When O-vacancy defect near the interface of an amorphous Y$_{2}$O$_{3}$ film on amorphous SiO$_{2}$ (2.7 Å deep in amorphous Y$_{2}$O$_{3}$ measured from interface 1, site bonded to 4 Y atoms, Fermi level at its own VBM, O$_{2}$ molecules as reservoir) is calculated with HSE06 (remark: one site in one model; a nearby site is lower; a lower state of another sort isn't counted; not checked against measurements), the E$_{f}$ (q = +1) is 2.71 eV. When extra O atom at an interstitial site near the amorphous HfO$_{2}$/amorphous InGaZnO$_{4}$ interface (6.1 Å into the amorphous InGaZnO4 from interface 1, bonded to 1 In + 1 O + 1 Zn at charge 0, bonded to 3 Ga + 1 In at charge -2, Fermi level at the VBM of amorphous InGaZnO4, against O2 molecules) is calculated with HSE06 (remark: one site in one model; not checked against measurements), the E$_{f}$ (q = 0) is 1.34 eV, the E$_{f}$ (q = -1) is 4.02 eV and the E$_{f}$ (q = -2) is 5.08 eV.